WZ gallium(III) arsenide, substitutional hafnium impurity at the gallium site (Hf_Ga), 12.5% Hf / HSE06 / computed widest DOS gap near the Fermi level EF 1.474 eV / computed occupied-unoccupied gap 0.000 eV [observed: undoped GaAs (phase not stated): band gap 1.4 eV (direct, absorption edge)]
Rb2CuAuCl2Br4 (100) (I4/mmm, no. 139), 3.7 Å film / PET-MAD-S 1.6 (machine-learned potential) / surface energy γ 0.19 J m⁻²
Hf2NbCr2N5 (R3m, no. 160), substitutional boron impurity at the nitrogen site (B_N) (next to 3 Hf and 3 Nb), 1 in 20 / r2SCAN / lattice constant a 3.117 angstrom / lattice parameter c 37.55 angstrom / ⟨d⟩ from the doped site to its 6 NNs 2.182 angstrom / relative change in mean atomic volume 0.827 %
Cs2CaClI3 (010) (Immm, no. 71), 12.1 Å film / HSEsol / ionization potential (IP) 6.28 eV
MnAl3 (100) (P4_2/mnm, no. 136), 12.4 Å film / r2SCAN / density of states within about 0.2 eV of the Fermi energy 0.305 states/eV per atom / spin polarisation near the Fermi level 34.50 % / maximum site-projected spin moment 4.046 μ_B
SrPtZn (P6_3/mmc, no. 194) / PET-OMat-S (machine-learned potential) / incompressibility 59 GPa
Zr6CoSn2 (P-62m), Sc substituting for Zr (13-fold site), 1 in 18 / PBEsol / density of states within about 0.4 eV of the Fermi energy 1.046 states/eV per atom
Ca3MgGe8O20 (Pm, no. 6) / SevenNet-0 (machine-learned potential) / V/N 11.1 Å³/atom
SrSn2Ge2, (11-20)-oriented film, about 10 Å thick (on the ordered crystal's own axes), with Pb for the outermost Sn / r2SCAN / density of states within about 0.2 eV of the Fermi energy 0.526 states/eV per atom
Ir2BiO6 (P-31m, no. 162) / HISS (remark: not the ground state) / V/N 12.7 Å³/atom
Nb8CuNi3Al12 (R-3m, no. 166) / r2SCAN / V/N 14.9 Å³/atom
CaMgNi2In4 (Amm2), (010) surface, 4.2 Å film / N12 (remark: doubtful: it includes the strain energy of another functional's geometry) / surface energy γ 1.03 J m⁻²
copper(II) hexafluorozirconate (001) (C2/m, no. 12), 4.1 Å film / r2SCAN+D3(BJ)-ATM / magnetic moment per atom 0.12 Bohr magnetons per atom
ZrSSe (P2/m), sheet, 1 layer / vdW-DF3-opt2 / ionization potential (IP) 6.03 eV
MoCo5Pt6 (Immm, no. 71) / r2SCAN (remark: doubtful: it includes the strain energy of another functional's geometry) / ΔHf -0.16 eV per atom
HP3-silicon disulfide, substitutional vanadium impurity at the silicon site, 1 in 8 / RS-DDH / computed widest DOS gap near the Fermi level EF 2.644 eV / computed occupied-unoccupied gap 2.644 eV / total magnetic moment per cell 1 μ_B / maximum site-projected spin moment 1.011 μ_B
Rb3AuI2 (100) (I4/mmm, no. 139), 7.6 Å film / r2SCAN+D4 / computed Eg 3.04 eV
NaCa3Bi2H (Immm), (100) surface, 6.9 Å film / PET-OMAD-S (machine-learned potential) / surface energy γ 0.80 J m⁻²
Zr3TiN (C2/m, no. 12) / r2SCAN / ΔHf -0.81 eV per atom
TaWSi4 (110) (P4/mmm, no. 123), 11.4 Å film / r2SCAN+SOC / surface energy γ 2.39 J m⁻²
LaPdAuAg (11-20) (R3m, no. 160), 11.5 Å film / HSE06 (remark: doubtful: it includes the strain energy of another functional's geometry) / surface energy γ 0.93 J m⁻²
UIr2Si2 (100) (P4/nmm, no. 129), 4.1 Å film / r2SCAN (remark: not the ground state) / magnetic moment per atom 0.47 Bohr magnetons per atom
Ta6Ga5 (P6_3/mmc, no. 194), substitutional cadmium impurity at the gallium site (Cd_Ga) (next to 8 Ta), 1 in 20 / HSE06 / energy of substitution 2.02 eV
Ba2GeNAs (P2_1/m, no. 11), neutral interstitial hydrogen atom (H_i), 40-atom cell / HSE06 / computed widest DOS gap near the Fermi level EF 0.354 eV / computed occupied-unoccupied gap 0.000 eV